{"compound": "Eu-doped polar orthorhombic HfO₂ (Pca2₁) with Eu on 12.5% of cation sites and charge-compensating vacancies on 3.12% of O sites", "system": "mechanically free, single SQS configuration Hf₂₈Eu₄O₆₂, uniform polarization flip, spacer layers turn polar and polar layers turn into spacers", "method": "HSE06 on r2SCAN+rVV10 geometries", "remark": "not checked against measurements", "energy barrier for polarization reversal [meV per formula unit]": 47.0}
{"compound": "amorphous In-Ga-Zn oxide (In:Ga:Zn = 2:3:1)", "system": "O atom (bonded to 3 In and 1 Ga; 2.91 Å from the defect) at an O vacancy (charge 0; the missing O was bonded to 1 In and 2 Ga; nearest metals In at 1.6 Å, Ga at 1.8 Å, Ga at 2.1 Å, In at 2.9 Å and In at 3.6 Å)", "method": "HSE06 on r2SCAN geometries", "remark": "such values missed their lab check; a learned potential made the glass", "¹⁷O C_Q [MHz]": 1.98}